Calculated properties

r2SCAN meta-GGA predicts that La3Au2Pb4 (C2/m) has an incompressibility of 55 GPa. PET-MAD-S 1.6 (machine-learned potential) gives Ga4B3P7 (Imm2, #44) an incompressibility of 109 GPa. EAM (force field) gives Ti4CoCu8Al3 (P4/mmm) (remark: doubtful: it relaxed to a cell whose proportions differ from the given one's by over 8%) an incompressibility of 86 GPa. SevenNet-0 (machine-learned potential) gives ZnAg4Sr (P-6m2, #187) an incompressibility of 59 GPa. MACE-MPA-0 (machine-learned potential) predicts that InZr2C MAX phase has an incompressibility of 126 GPa. Measurements on it find a bulk modulus of 127 GPa (MAX phase). r2SCAN meta-GGA predicts that Zr2Ge (P4/nmm, #129) has an incompressibility of 120 GPa. DFT (PBEsol) predicts that Co2NbGe2 (P4/mbm) has an incompressibility of 206 GPa. r2SCAN meta-GGA gives Ta2VFe3 (R-3m) (remark: doubtful) an incompressibility of 188 GPa. DFT (PBEsol) gives CdNb8 (I4/mmm, #139) an incompressibility of 172 GPa. DFT (PBEsol) gives Bi3Mn4 (C2/m, #12) an incompressibility of 58 GPa. r2SCAN+D3(BJ) predicts that TlGeS3 (P-31m, #162) has an incompressibility of 32 GPa. SevenNet-l3i5 (machine-learned potential) gives NiTiY (Pnma, #62) (on the lattice of ScTiNi) (remark: doubtful: it relaxed to a cell whose proportions differ from the given one's by over 8%) an incompressibility of 131 GPa. EAM (force field) predicts that Al2Pt3Cu2 (R3m) (remark: doubtful: it relaxed to a cell whose proportions differ from the given one's by over 8%) has an incompressibility of 154 GPa. CHGNet 0.3.0 (machine-learned potential) gives Zn2MgF6 (P-31m, #162) an incompressibility of 92 GPa. r2SCAN+D3(BJ) predicts that Sr2TeCl2 (R-3m, #166) has an incompressibility of 19 GPa. SevenNet-0+D3(BJ) (machine-learned potential) gives Zn2Hg2MgTe5 (Imm2, #44) an incompressibility of 43 GPa.